Calculated properties

amorphous mixed oxide of indium, gallium and zinc in the atomic proportions 2:1:1, O atom (bonded to 1 Ga and 3 Zn; 3.02 Å from the defect) at an O vacancy (charge +2; the missing O was bonded to 1 In, 2 Ga and 1 Zn; nearest metals Ga at 2.1 Å, Ga at 2.2 Å, In at 2.7 Å, Ga at 3.0 Å and Zn at 3.1 Å) | r2SCAN meta-GGA (remark: such values missed their lab check; a learned potential made the glass; includes a lasting rearrangement of the glass) | quadrupole coupling C_Q of ¹⁷O 3.43 MHz | field-gradient asymmetry η 0.52
gas-phase dissociative electron attachment e⁻ + c-C3F6O → C2F3O (SMILES F[C]1OC1(F)F) + CF3⁻, parent molecule: hexafluoropropylene oxide | PBE0-D3(BJ)//ωB97X-D3(BJ) (remark: not checked against measurements) | thermochemical threshold energy at 0 K 2.49 eV
second intermediate in the aqueous cleavage of the Si-O bond of Si(OH)3-OZr(OH)3 (a cluster model of a silicate of Zr) by HF2⁻, 3 further explicit waters, etchant at 1 mol/L, associative path; at this point: adduct | ωB97M-V/SMD//B3LYP-D4 | Si-O Wiberg bond order (bond to the leaving group) 0.47 | intrinsic atomic orbital charge on the central Si 1.91 e | intrinsic atomic orbital charge on the leaving O -0.84 e | Si-F Wiberg bond order (new bond) 0.48
an O vacancy with added H near the interface of amorphous HfO2 on amorphous InGa3Zn2O8, 2.0 Å into the amorphous HfO2 from interface 1 | r2SCAN meta-GGA (remark: one site in one model; includes a wider rearrangement of the stack; a lower structure may be missing; the passivant doesn't stay bonded at the defect; not checked against measurements) | binding energy (positive if bound) relative to a free H atom (Fermi level at the VBM of amorphous InGa3Zn2O8) 5.50 eV | binding energy (positive if bound) relative to a free H atom (Fermi level at mid-gap of amorphous InGa3Zn2O8) 4.64 eV | binding energy (positive if bound) relative to a free H atom (Fermi level at the CBM of amorphous InGa3Zn2O8) 3.79 eV
Si3Ge (space group P-4m2) in which In replaces 6.25% of the Ge atoms (7.5×10²⁰ cm⁻³), ordered alloy, periodic array of neutral dopants, at the undoped r2SCAN lattice, no spin-orbit coupling | HSE06 on r²SCAN geometries (remark: not checked against measurements) | dopant scattering potential for holes (rms matrix element times cell volume, between states 0.57 Å⁻¹ apart and 0.32 eV from the band edge) 150 eV Å³
InGaZnO4 in a low-density amorphous state at 4.75 g/cm³, Zn atom (neighbours O at 1.83, 1.88 and 1.88 Å; nearest metal Zn at 2.95 Å; 2.43 Å from the defect) at an O vacancy (charge +2; the missing O was bonded to 2 In and 1 Zn; nearest metals Zn at 2.4 Å, Zn at 2.8 Å, In at 2.9 Å, Ga at 3.9 Å and Zn at 4.0 Å) | LAK on r²SCAN geometries (remark: such values missed their lab check; a learned potential made the glass; includes a lasting rearrangement of the glass) | quadrupole coupling C_Q of ⁶⁷Zn 55.3 MHz | field-gradient asymmetry η 0.32
the third intermediate in the aqueous cleavage of the Si-O bond of SiF3-OSiH3 (a cluster model of SiO2) by NH3, 3 further explicit waters, etchant at 1 mol/L, associative path; at this point: adduct | ωB97M-V/SMD//B3LYP-D4 | Si-O Wiberg bond order (bond to the leaving group) 0.37 | intrinsic atomic orbital charge on the central Si 1.94 e | intrinsic atomic orbital charge on the leaving O -0.85 e | Si-N Wiberg bond order (new bond) 0.45
Ni2Al3 in P-3m1, one H atom captured by the Ni monovacancy | r2SCAN meta-GGA (remark: not checked against measurements) | log10 of the vacancies per host atom needed to trap half of the H (100 °C) -5.4 | log10 of the vacancies per host atom needed to trap half of the H (400 °C) -3.3 | log10 of the vacancies per host atom needed to trap half of the H (800 °C) -2.4
OH adsorbate on a bare silicon (100) substrate, p(2×2) buckled-dimer surface, coverage 0.85 per nm², intact | HSE06-D3//r²SCAN+rVV10 (remark: the same calculation in r2SCAN+rVV10 missed its lab check) | adsorption energy (negative if bound) -4.40 eV
a vacancy of S in free-standing monolayer GaS | HSE06 hybrid DFT (remark: not checked against measurements) | formation energy when neutral (from α-S) 3.03 eV | formation energy when neutral (Ga-rich) 1.48 eV | formation energy when neutral (S-rich) 3.03 eV
non-crystalline Ga-Zn oxide of metal composition Ga:Zn = 1:1, 36 Ga atoms, defect-free, quenched sample 2 | r²SCAN with semicore states (remark: such values missed their lab check; a learned potential made the glass) | mean size of the quadrupole coupling C_Q of ⁷¹Ga (over all) 18.4 MHz | mean size of the quadrupole coupling C_Q of ⁷¹Ga (over the 27 bonded to 4 O) 17.5 MHz | mean size of the quadrupole coupling C_Q of ⁷¹Ga (over the 9 bonded to 5 O) 21.2 MHz
the reaction Al(CH3)2* → Al(CH3)* + CH3* on Al/Ni-terminated NiAl(110) precovered with 6.4 CH per nm², 0.94 nm² cell | optB88-vdW//rev-vdW-DF2 (remark: the same calculation in rev-vdW-DF2 missed its lab check on clean surfaces' barriers; the layer has a lower arrangement that the search missed) | activation barrier from the adsorbed reactant 0.47 eV | energy of the transition state less that on the clean surface, both relative to the gas -0.28 eV
clean (100)-oriented TiN surface, reaction Ru(dmbd)(CO)3 → Ru(dmbd)(CO)2* + CO* (Ru(dmbd)(CO)3 = tricarbonyl(2,3-dimethylbutadiene)ruthenium) at a full inhibitor layer of acetylacetone (enol) (bound by Hacac → C5H7O2* + ½ H2; 3.4 per nm²), 1.78 nm² cell, gas at 10 Pa | transition-state theory on optB88-vdW//r²SCAN+rVV10 (remark: not checked against measurements; from a constrained structure, not a true saddle; its electronic state is in doubt; the final products' energy is unknown; with estimated vibrations) | log10 of the net rate per site in s⁻¹, ignoring competing reactions (150 °C) -41.1 | log10 of the net rate per site in s⁻¹, ignoring competing reactions (250 °C) -33.8 | log10 of the net rate per site in s⁻¹, ignoring competing reactions (350 °C) -28.8
2H-aluminum nitride, C at the N position neighboring a vacant Al site (CN–VAl), charge -1, spin 1/2, about Cs symmetry, nucleus: N with 4 Al at 1.88 to 1.90 Å, 2.91 Å from the atom with the most spin, mean of 2 alike | PBEsol on HSE06 geometries (remark: this charge is never the stable one) | isotropic ¹⁴N hyperfine coupling a 2.23 MHz | axial ¹⁴N hyperfine coupling b (A∥ = a + 2b) 2.30 MHz | quadrupole coupling eQVzz/h of ¹⁴N -0.05 MHz | net spin on the atom (in its Voronoi cell) 0.041 electrons
B-Ta2O5 in C2/c, Ce on Ta's site | r²SCAN with HSE06 band edges (remark: not checked against measurements) | highest stable charge 1 e | lowest stable charge -2 e
wurtzite beryllia in P6_3mc, Ge at the Be position (GeBe), charge +2 | r2SCAN meta-GGA | distance from Ge to O (the 3 nearest O) 1.76 Å | stretching force constant between Ge and O (the 3 nearest O) 24.6 eV/Å² | distance from Ge to O (the 4th nearest O) 1.77 Å | stretching force constant between Ge and O (the 4th nearest O) 22.3 eV/Å²
amorphous mixed oxide of indium, gallium and zinc in the atomic proportions 2:2:1, O atom (bonded to 2 In and 1 Zn; 3.10 Å from the defect) at interstitial H (charge +1; as a hydroxyl; nearest metals Ga at 2.4 Å, In at 2.5 Å, Ga at 2.7 Å, Ga at 2.8 Å and In at 3.2 Å) | r2SCAN meta-GGA (remark: not checked against measurements; a learned potential made the glass; without the cell's charged background, about 0.2 eV higher per unit of positive charge; with the core hole its sign may differ) | initial-state O 1s binding-energy shift (relative to its element's mean in the defect-free film) -0.28 eV | initial-state O 1s binding-energy shift (relative to the same atom without the defect) 0.07 eV
free-standing (110) slab of monoclinic (P21/c) ZrO2 with 16 cation layers, bare | one-shot HSE06 on r²SCAN+rVV10 orbitals and geometries (remark: not checked against measurements; the k-mesh can miss a band edge) | ionisation energy (mean of both faces) 6.79 eV | electron affinity (mean of both faces) 1.50 eV | theoretical band gap (counting any surface states) 5.29 eV
3C-SiC in F-43m, I on C's site, charge +3, no free-carrier scattering, 1e20 defects/cm³ | HSE06 (partly with r²SCAN force constants) + T-matrix and Boltzmann transport (remark: the same calculation in r2SCAN missed its lab check on dopants that give free carriers; the defect's scattering is probably a little low; may not be converged in the phonon mesh; from a small supercell, whose images affect the defect strongly) | lattice thermal conductivity at 300 K (free paths limited by boundaries to 20 nm) 28.4 W/(m K) | lattice thermal conductivity at 300 K (free paths limited by boundaries to 100 nm) 57.9 W/(m K) | lattice thermal conductivity at 300 K (free paths limited by boundaries to 1000 nm) 87.9 W/(m K)
wurtzite AlN with Ca on 33.3% of the cation sites and Ta on 16.7% of the cation sites, stress-free, one quasi-random Al24Ca16Ta8N48 cell | DFT-LDA (remark: not checked against measurements) | lattice constant a 3.403 Å | lattice constant c 4.994 Å
pristine Cu(111), F atom (bonded to Al, and to Cu of the surface) of intact adsorbed AlMe2F, coverage 1.14 per nm² | PBEsol ΔSCF on r²SCAN+rVV10 geometries (remark: not checked against measurements) | core-level F 1s binding-energy shift (relative to F bonded to Al in gaseous AlMe2F, after adding the adsorbate-free surface's work function) -2.26 eV
the aqueous equilibrium [Al(H2O)6]³⁺ + H2NSO3⁻ ⇌ [Al(H2NSO3)(H2O)5]²⁺ + H2O, ligand, in any protonation state: sulfamate | ωB97M-V/SMD//B3LYP-D4 with no outer waters (remark: this method missed its lab check; the method's mean absolute error on like measurements is 8.1 log units) | log10 of the binding constant at 25 °C 3.8 | standard Gibbs energy of reaction at 25 °C -21.8 kJ/mol
bare Ge(100) slab with p(2×2) dimer buckling, surface Ge atom (bonded to 3 Ge, and to Cl of the adsorbate; 0.5 Å below the adsorbate-free surface's top heavy atom) beside reacted SiCl4 (split into Cl3Si (on Ge) and Cl (on Ge)), coverage 0.78 per nm² | HSE06 ΔSCF on r²SCAN+rVV10 geometries (remark: its lab check passed, but had no case like this; a 3p hole stands in for the 3d one; other products may be lower) | core-level Ge 3d5/2 binding energy (from the vacuum level of the adsorbate-free surface, calibrated to one measured line) 34.35 eV | core-level Ge 3d5/2 binding-energy shift (relative to the substrate's own line) 0.52 eV
Mo((CH3)3CN)2(N(CH3)2)2 adsorbed on Mo(111) | rev-vdW-DF2 (remark: some starts fell apart, so it may be short-lived) | shortest bond from adsorbate Mo to surface Mo 2.70 Å | shortest bond from adsorbate N to surface Mo 2.09 Å | shortest bond from adsorbate C to surface Mo 2.46 Å | shortest bond from adsorbate H to surface Mo 2.07 Å | longest C-C bond length within the adsorbate 1.55 Å | longest Mo-N bond length within the adsorbate 2.42 Å
SF4 adsorbed on the clean Ir(111) surface, coverage 0.98 per nm², intact | r²SCAN+rVV10 (remark: at best metastable, as a reacted form is lower in r2SCAN+rVV10) | shortest bond from adsorbate S to surface Ir 2.18 Å | largest change in S-F bond length on adsorption 0.010 Å
In2O3 in the amorphous state, O atom (of a hydroxyl; neighbours In at 2.19 Å (which has 5 O), In at 2.25 Å (5 O), In at 2.54 Å (6 O); H at 0.978 Å; 0.98 Å from the defect) at interstitial H (charge +1; as a hydroxyl; nearest metals In at 2.6 Å, In at 2.6 Å, In at 2.6 Å, In at 3.1 Å and In at 3.5 Å), 1 eV broadening, energy scale calibrated to ZnO's measured peak | r²SCAN with a full core hole (remark: such values missed their lab check; a learned potential made the glass) | onset of the O K-edge absorption (where the cross-section reaches 0.25 Mb) 533.17 eV | centroid of the O K-edge absorption (over 528 to 548 eV) 539.14 eV | peak energy of the O K-edge absorption (1st of 2 peaks) 535.7 eV | peak energy of the O K-edge absorption (2nd of 2 peaks) 538.9 eV
two-atom system of uncharged Ar and Re in free space, lowest electronic state found, classical scattering by the repulsive part of the potential, by centre-of-mass energy | scalar-relativistic PBE0 (remark: not checked against measurements) | momentum-transfer cross section (at 100 eV) 4.25 Å² | momentum-transfer cross section (at 300 eV) 2.63 Å² | momentum-transfer cross section (at 1000 eV) 1.42 Å² | momentum-transfer cross section (at 3000 eV) 0.733 Å²
B1-phase GaN with Zn occupying 6.25% and Mo occupying 2.08% of cation sites, stress-free, one quasi-random Ga44Zn3MoN48 cell | r²SCAN+rVV10 (remark: the same calculation in HSE06 missed its lab check) | theoretical band gap (counting any defect levels) 1.11 eV
amorphous mixed oxide of indium, gallium and zinc in the atomic proportions 10:1:1, O atom (bonded to 2 In and 1 Zn; to 3 In and 1 Zn without the defect; 2.51 Å from the defect) at interstitial H (charge -1; as a hydroxyl; nearest metals In at 2.5 Å, In at 2.6 Å, In at 2.8 Å, In at 2.8 Å and Zn at 3.4 Å) | r2SCAN meta-GGA (remark: not checked against measurements; a learned potential made the glass; it may ionize in a larger cell; metals trap two of the electrons, and in HSE06 such forms are almost never as stable as charge +1; without the cell's charged background, about 0.2 eV higher per unit of positive charge; with the core hole its sign may differ) | initial-state O 1s binding-energy shift (relative to its element's mean in the defect-free film) -0.51 eV | initial-state O 1s binding-energy shift (relative to the same atom without the defect) -0.65 eV
hydrogen interstitial close to the amorphous Al2O3/amorphous InGa3Zn2O8 interface, 5.5 Å into the amorphous InGa3Zn2O8 from interface 2, bonded to 1 O at charge +1, bonded to 2 Ga at charge -1, Fermi level at the VBM of amorphous InGa3Zn2O8, against H2 molecules | r2SCAN meta-GGA (remark: one site in one model; not checked against measurements) | formation energy (charge +1) -2.44 eV | formation energy (charge 0) 2.12 eV | formation energy (charge -1) 2.91 eV
two-atom system of uncharged Sc and Sn in free space, lowest electronic state found, relative to the separate atoms | scalar-relativistic LDA (remark: not checked against measurements) | interaction energy (2 Å apart) 0.147 eV | interaction energy (2.2 Å apart) -1.546 eV | interaction energy (2.4 Å apart) -2.454 eV
Si28B6P4O75 model of BPSG with three B and two P for every 14 Si, one HF molecule, at one cell's bottleneck, in a ring of 6 Si, 1 B and 7 O atoms, centred 1.99 Å from the nearest atom of the undisturbed glass, closest contact H to O 1.60 Å | rev-vdW-DF2 on r²SCAN+rVV10 geometries (remark: not checked against measurements; the glass is a bond-switching model; for the intact gas, which may also react with the glass) | barrier to permeation (highest point of the easiest path through the glass, relative to the free gas) 0.43 eV | barrier to diffusion (highest point of the easiest path through the glass, relative to the lowest site) 0.77 eV